First-principles data

- reaction of adsorbed Al(CH3CH(CH2)CH3)2 with adsorbed RhCl(PF3)2 to give adsorbed Al(CH3CH(CH2)CH3)2Cl and Rh(PF3)2 on the Al/Rh-terminated (110) surface of RhAl: optB88-vdW//rev-vdW-DF2 (remark: the same calculation in rev-vdW-DF2 missed its lab check; no saddle, as the path falls straight to the products) energy of the proposed path's top above the separately adsorbed reactants 0.09 eV